Simulation summary

formula  symmetry  case  method  result
hexagonal NiFe3Co4  P-6m2, hexagonal  -  MEAM (force field)  volume per atom 11.4 Å³ per atom
CsK2CdF5  Immm  (010) surface, 9.6 Å film  HSEsol  conduction band minimum below the vacuum level 2.74 eV